DFT results

transition-state theory on HSE06-D3(BJ)//r²SCAN+rVV10 with a ωB97M-V cluster correction gives the etch step (*Si)(*SiF)SiF2 + HF(g) → (*SiF)SiF3 + *SiH (HF breaking the Si-Si back bond; once the site has reacted with 1 F2) on Si(110):F (1 F per top Si) (A$_{cell}$ = 1.25 nm²) (remark: r2SCAN+rVV10 missed its lab check on barriers) a log10 reaction rate (s⁻¹ per free site, from gas, 1 Torr, 25 °C) of -16.0, a log10 reaction rate (s⁻¹ per free site, from gas, 1 Torr, 250 °C) of -8.1, a log10 reaction rate (s⁻¹ per free site, from gas, 1 Torr, 600 °C) of -3.9, a log10 of the elementary-step rate constant in s⁻¹ from the adsorbed state at T = 25 °C of -10.5 and a log10 of the elementary-step rate constant in s⁻¹ from the adsorbed state at T = 250 °C of -1.1.
transition-state theory on HSE06-D3(BJ)//r²SCAN+rVV10 with a ωB97M-V cluster correction predicts that the etch step (*O)3SiF + CHF3(g) → (*O)2SiF2 + *OCHF2 (CHF3 breaking the Si-O back bond) on α-cristobalite SiO2(101) with 4.9 F per nm² (1.63 nm² cell) (remark: r2SCAN+rVV10 missed its lab check on barriers) has a log10 reaction rate (s⁻¹ per free site, from gas, 1 Torr, 25 °C) of -44.9, a log10 reaction rate (s⁻¹ per free site, from gas, 1 Torr, 250 °C) of -24.7, a log10 reaction rate (s⁻¹ per free site, from gas, 1 Torr, 600 °C) of -13.8, a log10 of the elementary-step rate constant in s⁻¹ from the adsorbed state at T = 25 °C of -37.5 and a log10 of the elementary-step rate constant in s⁻¹ from the adsorbed state at T = 250 °C of -16.4.